{"formula": "an isolated pair of neutral Ca and Tc atoms", "case": "lowest electronic state found, positive if the Tc end is positive", "xc": "scalar-relativistic r2SCAN", "dipole moment (0.25 Å apart) [D]": 1.53, "dipole moment (0.3 Å apart) [D]": 0.76, "dipole moment (0.35 Å apart) [D]": -1.91, "dipole moment (0.4 Å apart) [D]": -1.23, "dipole moment (0.45 Å apart) [D]": -1.98, "dipole moment (0.5 Å apart) [D]": -2.23}
{"formula": "cubic Sc2O3", "sg": "Ia-3", "case": "Si on Sc's site, on the 24d site with 6 O neighbours at a mean 2.12 Å", "xc": "DD-RSH-CAM", "remark": "this method missed its lab check", "highest stable charge [e]": 1, "lowest stable charge [e]": -1}
{"formula": "amorphous HfO₂ with a surface OH density of 6.7 nm⁻²", "case": "N atom (bonded to 2 C and Sn, and to Hf of the surface) of intact adsorbed Sn(NMe2)4, coverage = 0.84/nm2", "xc": "PBEsol ΔSCF on r2SCAN+rVV10 geometries", "remark": "not checked against measurements; one small patch, and a learned potential made the glass; at best metastable, as a reacted form is lower; a bond of the surface opens", "core-level N 1s binding-energy shift (relative to N bonded to 2 C and Sn in gaseous Sn(NMe2)4) [eV]": -0.21}
{"formula": "hydroxylated monoclinic ZrO2(-111), with 4.5 bridging OH per nm²", "case": "recoil ejection of OH from the surface, 6.595 eV center-of-mass recoil of OH along the outward normal, with its O atom 0.39 Å below the highest atom and 2 O-Zr bonds to the substrate, cell area 1.33 nm², T = 0 K, one trajectory", "xc": "r2SCAN molecular dynamics", "remark": "the fragment may still share charge with the slab where its flight was stopped", "rise of the OH (at 6.37 fs) [Å]": 0.54, "rise of the OH (at 13.41 fs) [Å]": 1.07, "rise of the OH (at 20.04 fs) [Å]": 1.50, "rise of the OH (at 28.89 fs) [Å]": 2.02, "rise of the OH (at 39.39 fs) [Å]": 2.55, "rise of the OH (at 49.89 fs) [Å]": 3.03}
{"formula": "fluorinated wurtzite ZnO(101̄0) with 11.9 F/nm²", "case": "ligand transfer F* + Al(CH3)3 → CH3* + AlF(CH3)2, which hands CH3 to a top Zn atom (originally bonded to 4 F and 1 O), surface unit cell of 1.34 nm²", "xc": "HSE06-D3(BJ)//r2SCAN+rVV10", "remark": "r2SCAN+rVV10 missed its lab check on barriers; a higher saddle may lie on the way; a lower path may exist; the saddle may be that of another motion; the surface is metastable, as it has a lower form", "activation barrier (from the adsorbed state) [eV]": 0.05, "transition-state energy (relative to the separated reactants) [eV]": -1.11, "reverse barrier (from the adsorbed products) [eV]": 0.88, "overall barrier (largest rise from any state to a later one, desorption included) [eV]": 1.48}
{"formula": "OH-terminated amorphous TiO₂ (4.1 OH nm⁻²)", "case": "inhibitor layer of (dimethylamino)trimethylsilane (bound by SiMe3(NMe2) + H* → SiC3H9* + C2H7N), 1.46 nm² surface unit cell", "xc": "ωB97M-V//r2SCAN+rVV10", "remark": "r2SCAN+rVV10 missed its lab check on layers' densities and losses; one patch of a glass that a learned potential made", "reaction energy per added molecule (from 0 to 0.7 per nm²) [eV]": -1.24, "reaction energy per added molecule (from 0.7 to 1.4 per nm²) [eV]": -1.01, "reaction energy per added molecule (from 1.4 to 2 per nm²) [eV]": -1.10, "reaction energy per added molecule (from 2 to 2.7 per nm²) [eV]": -0.94, "reaction energy per added molecule (from 2.7 to 3.4 per nm²) [eV]": -1.02}
{"formula": "gallium nitride", "sg": "P6₃mc", "case": "slip by 1/3[11̄00] on the (0001) plane, glide set, n-type, free carriers 10×10²⁰ /cm³", "xc": "r2SCAN", "remark": "not checked against measurements", "unstable stacking fault energy (relaxed only along the normal) [mJ/m²]": 1878, "fraction of the slip at the energy's maximum (relaxed only along the normal)": 0.5, "greatest restoring stress (relaxed only along the normal) [GPa]": 32.89, "fault energy after the whole slip (relaxed only along the normal) [mJ/m²]": 35.2}
{"formula": "otherwise H-covered 4H-SiC(0001) with bilayer steps", "case": "reaction C2H5* → H* + C2H4(g) (β-hydride elimination; the group's β H atom goes to the C atom that bore the alkyl) at two neighbouring atoms of a step's edge (C-C2H5 and C-H), 2.62 nm² cell", "xc": "ωB97M-V//r2SCAN+rVV10", "remark": "not checked against measurements", "reaction energy (to the separated products) [eV]": 0.55, "reaction energy (to the adsorbed products, before desorption) [eV]": 0.26, "desorption energy of the gaseous product [eV]": 0.28}
{"formula": "amorphous SiO₂ (4.1 OH/nm²)", "case": "etch step (*O)2SiF2 + HF(g) + H2O(g) → (*O)SiF3 + *OH + H2O(g) (HF breaking the Si-O back bond, with H2O as the proton's relay; once the site has reacted with 1 HF), bonded neighbors of one Si in the initial state: F (1.57 Å), F (1.58 Å), O (1.59 Å), O (1.61 Å), lateral cell area 1.45 nm²", "xc": "rev-vdW-DF2//r2SCAN+rVV10", "remark": "r2SCAN+rVV10 missed its lab check on barriers; one patch of a glass that a learned potential made; one site of one small amorphous model; the surface is metastable, as it has a lower form", "activation barrier (from the adsorbed state) [eV]": 0.57, "transition-state energy (relative to the separated reactants) [eV]": -0.79, "reverse barrier (from the adsorbed products) [eV]": 0.28, "overall barrier (largest rise from any state to a later one, desorption included) [eV]": 0.76}
{"formula": "aluminum phosphide", "sg": "F4̄3m", "case": "Sb_Al at the ISF on the (111) plane, defect charge 0, its bulk site taken as zero", "xc": "r2SCAN (VASP)", "remark": "not checked against measurements", "site energy (0.4 Å from the fault's middle towards the cation face, in hexagonal stacking) [eV]": -0.219, "site energy (2.8 Å from the fault's middle towards the anion face, in hexagonal stacking) [eV]": -0.044, "site energy (3.6 Å from the fault's middle towards the cation face, in cubic stacking) [eV]": -0.142, "site energy (5.9 Å from the fault's middle towards the anion face, in cubic stacking) [eV]": 0.000, "site energy (9.9 Å from the fault's middle towards the cation face, in cubic stacking) [eV]": 0.000}
{"formula": "H at the coincidence interface of Ru(0001) with β-Si₃N₄(0001)", "case": "energetically preferred site, 1.58 nm² of interface per solute atom, 25:3 surface cells matched at 30°, mismatch strain of 2.6% and 2.6% taken up by Si₃N₄", "xc": "r2SCAN", "remark": "an idealized interface, with no sites tried inside the Si3N4", "shortest H-Ru distance from the solute [Å]": 1.83, "shortest H-N distance from the solute [Å]": 2.47, "Bader charge of the H solute [e]": -0.24, "Voronoi volume of the H solute [Å³]": 11.2}
{"formula": "gaseous isoprene", "case": "name: 2-methyl-1,3-butadiene", "xc": "ωB97M-V without VV10//ωB97X-D3(BJ)", "dipole moment [D]": 0.28, "mean static electronic polarizability [Å³]": 10.2}
{"formula": "gaseous P(SH)", "case": "name: (sulfanyl)phosphorus", "xc": "ωB97X-D3(BJ)", "remark": "a ground state's spin is unsure", "Hirshfeld charge on the P atom [e]": 0.01, "Hirshfeld charge on the sulfanyl ligand [e]": -0.01, "Hirshfeld spin population on the P atom": 1.69, "Hirshfeld spin population on the sulfanyl ligand": 0.32}
{"formula": "alpha-germanium selenide", "case": "point defect Li_{Ge}", "xc": "r2SCAN+rVV10", "distance from the Li atom to its nearest neighbour, Se (charge -1) [Å]": 2.51, "displacement of the Li atom from the lattice site (charge -1) [Å]": 0.14}
{"formula": "vacancy on an inner site of N in free-standing monolayer MoSi2N4", "xc": "dielectric-dependent range-separated hybrid r2SCAN", "most stable charge with Fermi level in mid gap [e]": 0.00, "highest stable charge [e]": 1, "lowest stable charge [e]": -1}
{"formula": "gas-phase dissociation WO2(OH)(OtBu) → WO2(OH) + OtBu", "xc": "B2GP-PLYP-D3(BJ)//ωB97X-D3(BJ)", "remark": "not checked against measurements", "bond dissociation energy at 0 K [eV]": 5.05}